First-principles data

We ran r2SCAN with independent particles and r2SCANh's gap, at 589 nm on Ba₅Nb₄O₁₅ in P3̄m1 (gap: own, wavelength: 589, thickness: 500) and found that its refractive index at 589 nm, if that lies below the direct gap is 2.20 and its birefringence at 589 nm, if that lies below the direct gap is 0.109.

When CuGd₃O₆ in P1̄ (gap: HSE06, wavelength: 589, thickness: 30) is calculated with r2SCAN+U with independent particles and HSE06's gap, at 589 nm, the refractive index at 589 nm, if that lies below the direct gap is 2.48 and the birefringence at 589 nm, if that lies below the direct gap is 0.655.

We ran r2SCAN+rVV10 with independent particles and HSE06's gap, at 589 nm on CaGa₂O₈Si₂ in P1̄ (gap: HSE06, wavelength: 589, thickness: 500) and found that its refractive index at 589 nm, if that lies below the direct gap is 1.64 and its birefringence at 589 nm, if that lies below the direct gap is 0.026.

When alpha-O₄SnW (gap: own, wavelength: 589, thickness: 500) is calculated with r2SCAN with independent particles and r2SCANh's gap, at 589 nm, the refractive index at 589 nm, if that lies below the direct gap is 2.72 and the birefringence at 589 nm, if that lies below the direct gap is 0.324.

We ran r2SCAN with independent particles and G0W0's gap, at 589 nm on Sc2S3 in Fddd (gap: G0W0, wavelength: 589, thickness: 500) and found that its refractive index at 589 nm, if that lies below the direct gap is 2.69 and its birefringence at 589 nm, if that lies below the direct gap is 0.010.

We ran r2SCAN+U with independent particles and HSE06's gap, at 589 nm on hexagonal FeInO3 in P63/mmc (gap: HSE06, wavelength: 589, thickness: 200) and found that its refractive index at 589 nm, if that lies below the direct gap is 2.20 and its birefringence at 589 nm, if that lies below the direct gap is 0.039.

When O₄SnZr in Cmmm (gap: own, wavelength: 589, thickness: 500) is calculated with r2SCAN with independent particles and PBE0's gap, at 589 nm, the refractive index at 589 nm, if that lies below the direct gap is 1.97 and the birefringence at 589 nm, if that lies below the direct gap is 0.114.

When Al₂Cd₃Ge₃O₁₂ garnet (gap: HSE06, wavelength: 589, thickness: 500) is calculated with r2SCAN with independent particles and HSE06's gap, at 589 nm, the refractive index at 589 nm, if that lies below the direct gap is 1.89 and the birefringence at 589 nm, if that lies below the direct gap is 0.000.

When Na₂O₁₃Ti₆ in C2/m (gap: HSE06, wavelength: 589, thickness: 500) is calculated with r2SCAN with independent particles and HSE06's gap, at 589 nm, the refractive index at 589 nm, if that lies below the direct gap is 2.17 and the birefringence at 589 nm, if that lies below the direct gap is 0.119.

When Al₂GeS in I4̄2d (gap: HSE06, wavelength: 589, thickness: 500) is calculated with r2SCAN with independent particles and HSE06's gap, at 589 nm, the refractive index at 589 nm, if that lies below the direct gap is 3.364 and the birefringence at 589 nm, if that lies below the direct gap is 0.106.

We ran an independent-particle absorption spectrum (r2SCAN, shifted to HSE06's gap) on KSr2TaO5 in Immm and found that its refractive index at 589 nm, if that lies below the direct gap is 1.91, its theoretical height of the onset of absorption above the band gap is 0.53 eV, its birefringence at 589 nm is 0.068 and its refractive index at 589 nm is 1.913.

When monoclinic CuMnO₂ (gap: HSE06, wavelength: 589, thickness: 100) is calculated with r2SCAN+U with independent particles and HSE06's gap, at 589 nm, the refractive index at 589 nm, if that lies below the direct gap is 2.63 and the birefringence at 589 nm, if that lies below the direct gap is 0.549.

When Bi₁₄MoO₂₄ in P1 (gap: HSE06, wavelength: 589, thickness: 500) is calculated with r2SCAN with independent particles and HSE06's gap, at 589 nm, the refractive index at 589 nm, if that lies below the direct gap is 2.344 and the birefringence at 589 nm, if that lies below the direct gap is 0.013.

When CaLu₂O₄ in Cmcm (gap: own, wavelength: 589, thickness: 500) is calculated with r2SCAN with independent particles and PBE0's gap, at 589 nm, the refractive index at 589 nm, if that lies below the direct gap is 1.91 and the birefringence at 589 nm, if that lies below the direct gap is 0.068.

When Ga₄O₉Sr₃ in P1̄ (gap: HSE06, wavelength: 589, thickness: 500) is calculated with r2SCAN with independent particles and HSE06's gap, at 589 nm, the refractive index at 589 nm, if that lies below the direct gap is 1.753 and the birefringence at 589 nm, if that lies below the direct gap is 0.016.